Calculated properties

Crystal  Space group  Functional  Result
cubic MgNbFeIr  F-43m, no. 216  DFT (r2SCAN)  mean Bader charge (Mg) 1.59 e; mean Bader charge (Nb) 1.08 e; mean Bader charge (Fe) -0.38 e; mean Bader charge (Ir) -2.29 e
K3BaAc2O6  C2/m  DFT (r2SCAN)  mean Bader charge (K) 0.82 e; mean Bader charge (Ba) 1.50 e; mean Bader charge (Ac) 2.18 e; mean Bader charge (O) -1.38 e
Y2ScZn3  P-3m1  DFT (r2SCAN)  mean Bader charge (Y) 1.49 e; mean Bader charge (Sc) 1.43 e; mean Bader charge (Zn) -1.47 e
rhombohedral PbCdS2  R-3m, no. 166  DFT (r2SCAN)  mean Bader charge (Pb) 1.07 e; mean Bader charge (Cd) 1.00 e; mean Bader charge (S) -1.03 e
KTl(SeH)2  I4/m  DFT (r2SCAN)  mean Bader charge (K) 0.83 e; mean Bader charge (Tl) 0.54 e; mean Bader charge (H) -0.11 e; mean Bader charge (Se) -0.58 e
KNpVCl6  P-31c  r2SCAN+U  mean Bader charge (K) 0.88 e; mean Bader charge (Np) 2.11 e; mean Bader charge (V) 1.46 e; mean Bader charge (Cl) -0.74 e
rhombohedral KTlAl2I8  R-3, no. 148  r2SCAN+rVV10  mean Bader charge (K) 0.90 e; mean Bader charge (Tl) 0.64 e; mean Bader charge (Al) 2.19 e; mean Bader charge (I) -0.74 e
TiRhAu  Imm2  DFT (r2SCAN)  mean Bader charge (Ti) 1.55 e; mean Bader charge (Rh) -0.75 e; mean Bader charge (Au) -0.81 e